DFT results

1. 4H-SiC in P63mc, Cl on C's site next to Ti on Si's site, 4H polytype, charge +2, spin 1/2, on the quasi-cubic site of C and the quasi-cubic site of Si, about Cs symmetry, nucleus: Si with 4 C at 1.85 to 1.94 Å, 2.67 Å from the atom with the most spin, mean of 2 alike: r2SCAN on HSE06 geometries Voronoi spin population of the atom 0.021 electrons
2. diamond-cubic Ge, defect pair of a substitutional nitrogen atom and a substitutional carbon atom, at the measured lattice, charge -2, spin 1/2, about C1 symmetry, nucleus: Ge with 4 Ge at 2.45 to 2.53 Å, 2.53 Å from the atom with the most spin: r2SCAN on HSE06 geometries (remark: probably depends on the cell's size) Voronoi spin population of the atom 0.063 electrons
3. tetragonal SrTiO3 in I4/mcm, Co on Ti's site, charge -1, spin 2, about C1 symmetry, nucleus: Ti with 6 O at 1.87 to 2.06 Å, 3.88 Å from the atom with the most spin: HSE06 (remark: the ground state is unsure; some of the distortion may be the host's own) Voronoi spin population of the atom 0.012 electrons, s contribution to the site's PAW-sphere spin magnetisation 0.002 electrons, local p-channel spin population (PAW-sphere projection) 0.003 electrons, N_d↑ − N_d↓ in the atom's PAW sphere 0.011 electrons
4. ZB InP, defect pair of a phosphorus vacancy defect and a magnesium atom occupying an indium lattice site, charge +1, spin 1/2, about C3v symmetry, nucleus: P with 4 In at 2.55 to 2.56 Å, 6.31 Å from the atom with the most spin, mean of 6 alike: DD-PBE0 on HSE06 geometries (remark: this charge is never the stable one) Voronoi spin population of the atom 0.004 electrons